{"compound": "La4PtNi2Pd", "space_group": "Pmm2", "method": "PET-OMat-S (machine-learned potential)", "VRH shear modulus G [GPa]": 12.49, "Young's modulus (Voigt–Reuss–Hill average) [GPa]": 35.17, "highest Gamma-point phonon wavenumber of the calculated cell [cm⁻¹]": 120.7, "mixing enthalpy with respect to Pmm2 La4PtPd3 and Pmm2 La4PtNi3 [meV atom⁻¹]": 8.059, "VRH Poisson's ratio": 0.408, "longitudinal sound speed in the polycrystalline material [km s⁻¹]": 3.117}